Cs2SiSe4 (C2/m) was studied in HSE06, where its calculated least direct gap equals 2.90 eV and its calculated band gap with spin-orbit coupling equals 2.85 eV.
Pb2MgWO6 (Fm-3m) was studied in HSE06, where its calculated least direct gap equals 3.84 eV, its density equals 9.44 g/cm³ and its energy above competing phases equals 44 meV/atom. Experimentally, Pb2MgWO6 (C2221) has a density of 9190 kg/m³.
Within r2SCAN, orthorhombic Cu2CdSiSe4 (Pmn21, no. 31) is found to have a calculated least direct gap of 0.79 eV.
orthorhombic barium erbium copper sulfide (BaErCuS3) (Cmcm, no. 63) was studied in HSE06 (remark: 4f levels left out), where its calculated least direct gap equals 2.32 eV.
Within HSE06, rhombohedral lanthanum bismuth oxide (LaBiO3) (R3c, no. 161) is found to have a calculated least direct gap of 4.48 eV.
Within HSE06, CsSnSe3 (P-1) is found to have a calculated least direct gap of 2.14 eV and a calculated band gap with spin-orbit coupling of 1.89 eV.
rhombohedral lutetium scandium nitride (LuScN2) (R-3m, no. 166) was studied in PBE0, where its calculated least direct gap equals 2.39 eV, its density equals 8.32 g/cm³ and its energy above competing phases equals 29 meV/atom.
CuGaOS (P21/c) was studied in HSE06, where its calculated least direct gap equals 1.34 eV and its calculated band gap with spin-orbit coupling equals 1.33 eV.